Ba2ZnS3 (Pnma) by r2SCAN+rVV10 → elastic stiffness C11 95.5 GPa, elastic stiffness C12 23.3 GPa, elastic stiffness C13 31.2 GPa, elastic stiffness C22 82.6 GPa, elastic stiffness C23 36.6 GPa, elastic stiffness C33 88.5 GPa
Y5SiS5 (C2/m) by r²SCAN → reflectance at 450 nm 20 %, reflectance at 550 nm 22 %, reflectance at 633 nm 27 %, reflectance at 650 nm 27 %
NiIrPt (P4/nmm) by r²SCAN → Ni–Ir nearest-neighbor distance 2.58 Å, Ni–Pt nearest-neighbor distance 2.61 Å
Rb4ZnSb2 (R-3m) by r2SCAN+rVV10 → bulk modulus K 13 GPa
Ba5PdAg2 (C2/c) by r²SCAN → elastic stiffness C11 18.9 GPa, elastic stiffness C12 12.2 GPa, elastic stiffness C13 11.0 GPa, elastic stiffness C22 25.7 GPa, elastic stiffness C23 15.6 GPa, elastic stiffness C33 32.6 GPa
HgPuO2(TeO3)2 (C2/m) by HSE → computed E_g (direct) 3.14 eV
CsRb3K2Bi2 (P3m1) by r2SCAN+rVV10 → volume per atom 48.9 Å3/atom
C13H17NO4 (P-1) by r2SCAN+rVV10 → volume per atom 8.6 Å3/atom